We ran DFT-LDA on ordered Y3CdAl0.5Ga0.5S7 (P3) and found that its mixing energy relative to Y3CdAlS7 and Y3CdGaS7 in the P63 structure is -0.003 meV/atom.